Computed values

According to DFT-r2SCAN, an O atom (bonded to 1 In, 2 Ga and 1 Zn; 3.30 Å from the defect) at interstitial H (charge -1; as a hydroxyl; nearest metals Ga at 2.4 Å, Zn at 2.5 Å, In at 2.5 Å, Zn at 3.0 Å and In at 3.0 Å) in low-density amorphous InGaZnO4 (4.75 g/cm³) (remark: not checked against measurements; a learned potential made the glass; it may ionize in a larger cell; metals trap two of the electrons, and in HSE06 such forms are almost never as stable as charge +1; without the cell's charged background, about 0.2 eV higher per unit of positive charge; with the core hole its sign may differ) has an initial-state O 1s binding-energy shift (relative to its element's mean in the defect-free film) of 0.60 eV and an initial-state O 1s binding-energy shift (relative to the same atom without the defect) of -0.02 eV.
At the collision-limit rate theory on ωB97M-V//ωB97X-D3(BJ) level, the gas-phase ligand-exchange reaction ScBr3 + AlH3 → ScHBr2 + AlH2Br (remark: not checked against measurements; no saddle was found, and the real rate may be far lower; the pair may be trapped as a complex) shows a log10 of an upper bound on the rate constant in cm³ molecule⁻¹ s⁻¹ (100 °C, high-pressure limit) of -15.4, a log10 of an upper bound on the rate constant in cm³ molecule⁻¹ s⁻¹ (200 °C, high-pressure limit) of -13.7, a log10 of an upper bound on the rate constant in cm³ molecule⁻¹ s⁻¹ (300 °C, high-pressure limit) of -12.6 and a log10 of an upper bound on the rate constant in cm³ molecule⁻¹ s⁻¹ (400 °C, high-pressure limit) of -11.8.
At the ωB97M-V/SMD//B3LYP-D4 level, the aqueous cleavage of the Si-H bond of Si(OSiH3)3-H (a cluster model of silicon's native oxide) by HF with HCl (associative route in 1 M pre-associated etchant with 3 extra explicit solvent waters) (remark: this method missed its lab check) shows a Gibbs energy barrier at 25 °C (largest rise from the reactants or any minimum reached first) of 85.9 kJ/mol and a log10 of the Eyring rate per bond in s⁻¹ (25 °C, 1 mol/L of preassociated etchant) of -2.3.
According to harmonic transition-state theory on r²SCAN+rVV10//rev-vdW-DF2, the surface reaction CHCO_ads → CH_ads + CO_ads over Ni(111) (remark: the same calculation in rev-vdW-DF2 missed its lab check on barriers) has a log10 of the forward rate constant in s⁻¹ (200 °C) of 8.3, a log10 of the forward rate constant in s⁻¹ (300 °C) of 9.2, a log10 of the forward rate constant in s⁻¹ (400 °C) of 9.8 and a log10 of the backward rate constant in s⁻¹ (300 °C, per site at unit coverages) of 3.7.
According to PBEsol ΔSCF on r²SCAN+rVV10 geometries, a Cl atom (bonded to Ge of the surface) of reacted HCl (split into Cl (on Ge) and H (on Ge)) on adsorbate-free Ge(100) with buckled Ge-Ge dimers in a p(2×2) arrangement (surface concentration Γ = 0.78 nm⁻²) (remark: other products may be lower) has a core-level Cl 2p3/2 binding energy (from the vacuum level of the adsorbate-free surface, calibrated to one measured line) of 203.08 eV.
At the DFT-r2SCAN level, an O atom (bonded to 3 Ga; 3.75 Å from the defect) at interstitial H (charge +1; as a hydroxyl; nearest metals Ga at 2.4 Å, Zn at 2.5 Å, Zn at 2.5 Å, Ga at 2.7 Å and Ga at 2.8 Å) in amorphous gallium zinc oxide with an atomic Ga:Zn ratio of 2:1 (remark: not checked against measurements; a learned potential made the glass; without the cell's charged background, about 0.2 eV higher per unit of positive charge; with the core hole its sign may differ) shows an initial-state O 1s binding-energy shift (relative to its element's mean in the defect-free film) of 0.87 eV and an initial-state O 1s binding-energy shift (relative to the same atom without the defect) of 0.24 eV.
According to optB88-vdW//rev-vdW-DF2, CH3C(CH2)NCH* on Si-terminated CoSi2(111) (remark: the same calculation in rev-vdW-DF2 missed its lab check) has a formation energy (against CH4(g), NH3(g) and H2(g)) of 4.17 eV.
At the r²SCAN ΔSCF on r²SCAN+rVV10 geometries level, an N atom (bonded to 2 C and Si, and to Al of the surface; one of 2 alike) of intact adsorbed SiMe2(NMe2)2 on clean NiAl(110) slab (surface concentration Γ = 1.08 nm⁻²) (remark: not checked against measurements; the hole is probably overscreened in this small cell) shows a core-level N 1s binding-energy shift (relative to N bonded to 2 C and Si in gaseous SiMe2(NMe2)2, after adding the adsorbate-free surface's work function) of 1.04 eV and a final-state (screening) part of the N 1s shift (relative to N bonded to 2 C and Si in gaseous SiMe2(NMe2)2, after adding the adsorbate-free surface's work function) of -2.18 eV.
According to r²SCAN ΔSCF on r²SCAN+rVV10 geometries, a surface Ti atom (bonded to 8 Si, and to N of the adsorbate; 0.1 Å below the adsorbate-free surface's top heavy atom) beside reacted NO (split into N (on Si and Ti) and O (on Si and Ti)) on pristine (001) facet of C54-type TiSi2 (surface concentration Γ = 0.64 nm⁻²) (remark: its lab check passed, but had no case like this; the thin slab distorts; the surface is metastable, as it has a lower form; its calibration, in a metal, may not carry over; other products may be lower) has a core-level Ti 2p3/2 binding energy (from the Fermi level, calibrated to one measured line) of 453.78 eV.
According to rev-vdW-DF2, a 3-atom Mo cluster on CH3-terminated Si(111), with one CH3 per top-layer Si atom (most stable configuration found, no reaction with the surface) (remark: the same calculation in r2SCAN+rVV10 missed its lab check; rests on an intact structure that is metastable against reacting with the surface) has an energy per atom relative to the bulk metal of 4.21 eV and a binding energy per atom against free atoms (positive if bound) of 2.55 eV.
According to DD-PBE0, V_O in a-Ga2O3 (180-atom model no. 8) (remark: a learned potential made the glass; not checked against measurements) has a long-range migration barrier from the deepest site (charge +2) of 1.41 eV.
At the RPBE level, a single Ru adatom on a 1-ML pseudomorphic Rh overlayer on Cu(111) (remark: not checked against measurements; functionals disagree on its spin; the added element's arrangement is assumed) shows a hopping diffusion barrier in the easiest direction of 0.197 eV.
According to r²SCAN-D4//ωB97X-D3(BJ), the gas-phase dissociative ionization e⁻ + Si(iPr)F3 → Si(iPr)F2⁺ + F + 2 e⁻ (remark: not checked against measurements) has a thermochemical threshold energy at 0 K of 14.36 eV.
At the r²SCAN+rVV10 level, Nb5 cluster adsorbed on monolayer WSe2 (unreacted with the surface) (remark: this method missed its lab check; the program warned about an electronic state) shows an energy of the heaped or upright form less the flat-lying form of -1.65 eV.
According to B2GP-PLYP-D3(BJ)//ωB97X-D3(BJ), the gas-phase dissociative electron attachment e⁻ + WO2(OiPr)2 → WO(OiPr)2⁻ + O (remark: not checked against measurements) has a thermochemical threshold energy at 0 K of 6.76 eV.
At the DFT-r2SCAN level, a vacancy of O in Si2N2O [Cmc21] (in its lowest form at each charge) (remark: not checked against measurements) shows a lowest principal value of the elastic dipole (positive if it expands the crystal) (charge +2, Fermi level at the valence band top) of -4.4 eV, a middle principal value of the elastic dipole (positive if it expands the crystal) (charge +2, Fermi level at the valence band top) of 2.0 eV and a highest principal value of the elastic dipole (positive if it expands the crystal) (charge +2, Fermi level at the valence band top) of 6.3 eV.